DFT results

Within r2SCAN+rVV10, a free-standing HfO₂ slab (parent phase: tetragonal P42/nmc, orientation: (100), cation layers: 8) (+3% biaxially strained bare slab, indexed to a 3.6 × 3.6 × 5.2 Å cell) (remark: not checked against measurements) is found to have an excess energy of the equally strained parent bulk over the zero-strain bulk monoclinic polymorph (P21/c) of 179.9 meV per cation.

a slab model of the orthorhombic Pca21 ZrO₂ (101) surface (free-standing, 8 cation layers) (polar c direction, ε_∥ = +3% (biaxial), both faces bare) was studied in r2SCAN+rVV10 (remark: not checked against measurements), where its excess energy of the equally strained parent bulk over the zero-strain bulk monoclinic polymorph (P21/c) equals 97.3 meV per cation.

a slab model of the orthorhombic Pca21 Hf₀.₅Zr₀.₅O₂ (101) surface (free-standing, 8 cation layers) (polar axis c, Hf and Zr in alternate planes, at +3% biaxial strain, with 1 × (OH⁻ added on the positive face and H⁺ added on the negative face) per 39 Å² cell) was studied in r2SCAN+rVV10 (remark: not checked against measurements), where its excess energy of the equally strained parent bulk over the zero-strain bulk monoclinic polymorph (P21/c) equals 102.6 meV per cation.